* SnCo2Zr2 in Cmmm: PBEsol mean atomic volume 17.0 Å³ per atom
* Sn3Au4Sb in Pmm2: PET-OMat-S (machine-learned potential) mean atomic volume 22.9 Å³ per atom
* SnNi2Tb2 in P4/mbm: MACE-MPA-0 (machine-learned potential) mean atomic volume 20.2 Å³ per atom
* In2SiS2Se in P-1: r²SCAN+rVV10 mean atomic volume 25.8 Å³ per atom
* W3Ta in Immm: r²SCAN+rVV10+SOC mean atomic volume 16.2 Å³ per atom
* Mg2CoCu3O6 in Pm: PET-OMat-S (machine-learned potential) mean atomic volume 10.2 Å³ per atom
* Sr2MgV2O8 in R-3m: r²SCAN mean atomic volume 13.4 Å³ per atom
* Ni3V4 in P6/mmm: PBEsol mean atomic volume 11.8 Å³ per atom
* CrRb3H6 in Fm-3m: HSE06 mean atomic volume 17.4 Å³ per atom
* Ta5V3Mo4Os4 in P-43m: r²SCAN mean atomic volume 15.4 Å³ per atom
* NiTeO4 in Imma: r²SCAN (remark: not the ground state) mean atomic volume 13.0 Å³ per atom
* SnGePb3Si3 in Cm: SCAN mean atomic volume 29.4 Å³ per atom